We ran DFT (PBEsol) on La2GaAlO6 (space group P4/mbm) and found that its CBM effective mass is 0.59 m_e.

When LaYLu2O6 (space group Pm) (+2% uniaxial strain along [100], other dimensions held) is calculated with r2SCAN meta-GGA, the CBM effective mass is 0.63 m_e.

We ran r2SCAN meta-GGA on InGaS3 (space group C2/m) (+1% biaxial strain in the (001) plane) and found that its CBM effective mass is 0.15 m_e.

We ran r2SCAN meta-GGA on O₉Pb₃Sn₂Zr (space group Pmm2, No. 25) and found that its CBM effective mass is 0.41 m_e.

When MoSSe (space group P6₃mc, No. 186) is calculated with DFT (PBE), the CBM effective mass is 0.54 m_e.

When corundum-type In₂O₃ is calculated with PBE+D3, the CBM effective mass is 0.15 m_e. Experiment gives In2O3 (Ia-3) an electron mass of 0.3 m_e (crystalline).

When ClFRb₂ (space group Pma2, No. 28) (ε_[100] = -1.5%, uniaxial) is calculated with DFT (PBE), the CBM effective mass is 0.49 m_e.

When CdMgO₈W₂ (space group P2, No. 3) (ε_[001] = +2.4%, uniaxial) is calculated with MS2, the CBM effective mass is 2.78 m_e.

We ran SCAN on cubic perovskite O₃PbTi (remark: doubtful) and found that its CBM effective mass is 0.73 m_e.

We ran r2SCAN meta-GGA on CsSb2Se4 (space group P-1) (+1% biaxial strain in the (001) plane) and found that its CBM effective mass is 0.58 m_e.

We ran r2SCAN meta-GGA on MgCd2Se3 (space group P21) (-1% uniaxial strain along [010]) and found that its CBM effective mass is 0.15 m_e.

We ran revPBE on AuNaO₈Re₂ (space group I-4, No. 82) and found that its CBM effective mass is 0.75 m_e.

When BiSbSe2Te (space group R3m) is calculated with DFT-LDA (remark: doubtful: the gap is so narrow that the bands may be inverted), the CBM effective mass is 0.10 m_e.

When Ga3PAs2 (space group P3m1) (at 2 GPa) is calculated with GLLB-SC, the CBM effective mass is 0.18 m_e.

We ran DFT-LDA on LiNaO₄V₂ (space group P-3m1, No. 164) and found that its CBM effective mass is 1.30 m_e.

When Se₃W (space group P4/ncc, No. 130) is calculated with r²SCAN+rVV10, the CBM effective mass is 0.35 m_e.